DFT results

compound; space group; system; theory; result
Ga2NAs; R3m; -0.8% equibiaxial strain in (0001); r²SCAN; strain normal to the (0001) plane 0.407 %
Fe3Mo; Cmcm; -; LDA; net moment 1.30 μB per atom
BaMoSe3; P63/mmc; -; r²SCAN; energy of formation -1.24 eV per atom
Al2Cu2CoRu; Fmm2; -; r²SCAN; volume 13.1 Å³ per atom
Ti3TaSiC2; Cmcm; -; r2SCAN+SOC; density of states within about 0.4 eV of the Fermi level 0.385 states/eV per atom
C5H10N2Se2; C2/c; keeping the C5H10N2S2 lattice; HSE06+D3; calculated band gap 3.76 eV
ordered MgSn0.5Si0.5N2; I-4; -4.5% equibiaxial strain in (001); DSH; calculated smallest direct gap 4.457 eV
Sc4BSb2; I4/mmm; -; GGA-PBEsol; density of states within about 0.2 eV of the Fermi level 0.688 states/eV per atom